We ran PET-OMAD-S (machine-learned potential) on CsGaTe2 (P-1, triclinic) and found that its total energy with respect to the C2/c structure is 0.000 meV per atom.